Within r²SCAN and r²SCAN+rVV10, AlBS3 (space group Cmc2_1, no. 36) is found to have an electronic part of the relative permittivity (εel) of 5.54, an ε_ion of 2.81, a refraction index of 2.35, a n_max − n_min of 0.320, a sub-gap reflectivity R of 0.163 and an electronic polarizability volume of 12.0 Å³ per formula unit.